compound, symmetry, case, theory, DOS within ~0.2 eV of E_F [states/eV per atom]
LaRuSn3, I4mm, "(100) surface, 7.1 Å film", optPBE-vdW, 0.776